Calculated properties

- BiInSe₂ (space group C2/c): SG4 density of states within about 0.2 eV of the Fermi energy 0.194 states/eV per atom
- VMnGaC (space group P63mc): MACE-MPA-0 (machine-learned potential) minimum optical phonon frequency ω_min at the Γ point (imaginary modes negative) 91.57 1/cm